With HSE06 ΔSCF on r2SCAN+rVV10 geometries, we obtain for an O atom (in C5H8O2; bonded to C, and to Si of the surface; accepting an H bond from O) of reacted acetylacetone (enol) (turned into C6H11O2 (with CH3 from the slab, on Si)) on low-cristobalite SiO2(101) with surface Si–CH3 species at an areal density of 4.9 nm⁻² (surface coverage 0.61 nm⁻²) (remark: its lab check passed, but had no case like this; other products may be lower) a binding energy Eb of the oxygen 1s level with respect to the vacuum level of the surface without adsorbates (calibrated to one measured line) of 536.77 eV and a binding energy offset of the oxygen 1s photoemission peak from the substrate's own peak of 0.02 eV.
Calculations on an O atom (in C8H8O2Ru; bonded to C, and to Hf of the surface) of the adsorbed product of the step Ru(chd)(CO)3 → Ru(chd)(CO)2* + CO (chd = 1,3-cyclohexadiene) on hydroxylated monoclinic HfO2(-111), with 2.3 terminal OH and 2.3 bridging OH per nm² (coverage 0.76 per nm²) with r2SCAN ΔSCF on r2SCAN+rVV10 geometries (remark: its lab check passed, but had no case like this; the product may have lower forms) yield a binding energy Eb of the oxygen 1s level with respect to the vacuum level of the surface without adsorbates (calibrated to one measured line) of 538.01 eV, a binding energy offset of the oxygen 1s photoemission peak from the substrate's own peak of 2.81 eV, an initial-state component of the O 1s binding energy shift with respect to the substrate line of 2.27 eV and a final-state contribution to the O 1s core-level shift relative to the substrate peak of 0.54 eV.
With r2SCAN ΔSCF on r2SCAN+rVV10 geometries, we obtain for a surface O atom (bonded to H and 2 Al, and to Ga of the adsorbate; donating 2 H bonds to O; level with the adsorbate-free surface's top heavy atom) beside intact adsorbed GaF3 on hydroxylated α-Al2O3(0001), with 15.3 bridging OH per nm² (coverage 0.73 per nm²) (remark: its lab check passed, but had no case like this) a binding energy Eb of the oxygen 1s level with respect to the vacuum level of the surface without adsorbates (calibrated to one measured line) of 537.01 eV, a binding energy offset of the oxygen 1s photoemission peak from the substrate's own peak of 2.77 eV, an initial-state component of the O 1s binding energy shift with respect to the substrate line of 2.31 eV and a final-state contribution to the O 1s core-level shift relative to the substrate peak of 0.46 eV.